Simulation summary

- Ba4PbHf5O15 (P4/mmm, no. 123), same cell size and shape as Ba4PbTi5O15: r2SCAN (remark: doubtful) hole mass (harmonic mean over directions) 1.220 m_e
- ScRuPd (Imma): PBE volume 17.0 Å³/atom
- Al2YLuO6 (P3m1, no. 156): SevenNet-l3i5 (machine-learned potential) bulk modulus 83 GPa
- ordered Ga1.5Al0.5O3 (Cm, no. 8), -2% strain applied along the [010] axis: PET-MAD-S 1.6+D3(BJ) (machine-learned potential) energy relative to the unstrained cell 3.996 meV/atom, uniaxial stress, positive in tension -6.387 GPa
- 1T-TiSe2 (P-3m1): PBE (remark: doubtful) mean Fermi velocity 4.205 10⁵ m/s
- ordered Mg0.5Zn0.5O (P3m1, no. 156), uniaxial strain ∥ [11-20]: -2.25%, transverse dimensions constant: PBE hole mass (harmonic mean over directions) 0.892 m_e, energy relative to the unstrained cell 4.019 meV/atom, uniaxial stress, positive in tension -4.428 GPa
- La3YO6 (R-3, no. 148), -3% equibiaxial strain in (0001), other strain components zero: HSE06@PBE calculated smallest direct gap 5.729 eV
- ordered Cd0.75Zn0.25S (P-43m, no. 215): LDA (remark: without LO-TO splitting) highest zone-center phonon 309 cm-1
- ordered Si0.5Ge0.5 (Cm, no. 8): PBE formation energy 0.02 eV/atom
- ordered W0.75Mo0.25Te2 (P-6m2, no. 187): rVV10 calculated band gap 0.75 eV
- NiMnSSe (R3m): PBEsol density 6.362 g/cm³, mean distance to the nearest neighbour 2.352 Å, lattice constant a 3.491 Å, lattice constant c 16.66 Å, mean distance from the Ni site to its 6 nearest neighbours 2.447 Å
- Al2SbI (P-6m2): rev-vdW-DF2 density of states within about 0.2 eV of the Fermi level 0.396 states/eV per atom